## Hf$_{5}$Co [#123]
PET-OMat-S (machine-learned potential) results
bulk elastic modulus: 106 GPa

## NiAu$_{3}$In$_{8}$ [#221]
DFT-LDA results
bulk elastic modulus: 88 GPa

## TiTaW$_{2}$ [#47]
EAM (force field) results
bulk elastic modulus: 209 GPa

## Pb$_{7}$Se$_{2}$Te$_{5}$ [#12]
GGA-PBEsol results
bulk elastic modulus: 47 GPa

## Ca$_{4}$Cu$_{4}$SbAs$_{3}$ [#107]
GGA-PBEsol results
bulk elastic modulus: 66 GPa

## Sc$_{4}$As$_{3}$S [#65]
GGA-PBEsol results
bulk elastic modulus: 96 GPa

## LuMgNO [P4/mmm]
PET-OMat-S (machine-learned potential) results
bulk elastic modulus: 159 GPa

## Al$_{2}$CS [#115]
PET-OMAD-S+D3(BJ) (machine-learned potential) results
bulk elastic modulus: 121 GPa

## SrLi$_{2}$Al$_{3}$ [#191]
HISS results
bulk elastic modulus: 43 GPa

## Sr$_{3}$GeN$_{3}$ [#148]
GGA-PBEsol results
bulk elastic modulus: 69 GPa

## Ba$_{3}$MgSe$_{4}$ [#221]
vdW-DF3-opt1 results
bulk elastic modulus: 43 GPa

## Hf2Ta3Pt [R-3m]
HSE06 hybrid DFT results
bulk elastic modulus: 187 GPa

## WIr2Ga [P4/mmm]
PET-OMat-S (machine-learned potential) results
bulk elastic modulus: 254 GPa

## Cu$_{2}$GaZn$_{3}$ [#115]
HSE06 hybrid DFT results
bulk elastic modulus: 76 GPa

## TaW3 [Immm]
GGA-PBEsol results
bulk elastic modulus: 294 GPa

## SrIrRhS$_{6}$ [#149]
MACE-MPA-0 (machine-learned potential) results
bulk elastic modulus: 49 GPa